(0001)-oriented wurtzite-phase ZnO, surface-hydroxylated to 5.6 bridging OH groups/nm², surface Zn atom (bonded to 3 O, and to O of the adsorbate; 1.2 Å below the adsorbate-free surface's top heavy atom) beside the adsorbed product of the step O-InMe(dmp)* + H2O → O-In(OH)(dmp)* + CH4 (earlier: InMe2(dmp) binds at O-H and loses Me as CH4; dmp = 3-dimethylaminopropyl), surface coverage 0.92 nm⁻² by PBEsol ΔSCF on r2SCAN+rVV10 geometries (remark: its lab check passed, but had no case like this; the slab has an unscreened polarization field; the slab's own field lowers the top's lines by roughly 0.2 eV against the substrate's; its calibration, in a metal, may not carry over; the product may have lower forms) → EB(Zn 2p3/2) (adsorbate-free surface E_vac = 0, calibrated to one experimental line) 1024.08 eV
solid C2H9B3Cl2N4 (SMILES CN(C)B1NB(Cl)NB(Cl)N1), crystal of discrete molecules packed in P-1, 4 f.u. in the primitive cell by r2SCAN-D4//rev-vdW-DF2 (remark: the same calculation in rev-vdW-DF2 missed its lab check on differences between like compounds) → static sublimation energy without vibrational contributions 92.4 kJ/mol, heat of sublimation at 298 K 87.0 kJ/mol, dispersion component (D4) of the static energy of sublimation 48.4 kJ/mol
SiF2-Si bond along an edge of a ten-atom silicon cage with H caps, as on Si(100), under aqueous H2O2/HF oxidation, multi-step oxidation pathway, 3 extra explicit waters, 1 mol L⁻¹ pre-associated etchant by LC-ωPBE-D3(BJ)/SMD//B3LYP-D4 (remark: this method missed its lab check; in ωB97M-V/SMD it lies below a neighboring minimum, so is no barrier from that side) → Gibbs free energy of the first transition state (Si-O bond formation and H transfer) relative to the separated reactants at 25 °C 37.9 kJ/mol
WF_ad on the Si termination of tetragonal WSi2(112) already bearing F adatoms at an areal density of 9.6 nm⁻², surface cell area 1.24 nm² by optB88-vdW//rev-vdW-DF2 (remark: the same calculation in rev-vdW-DF2 missed its lab check on clean surfaces; the surface itself rearranges; may include a further rebuilding of the surface) → E_form (ref. W(s), HF(g), H2(g)) 0.10 eV, change in adsorbate binding energy from the clean surface (positive = weakened, negative = strengthened) 0.98 eV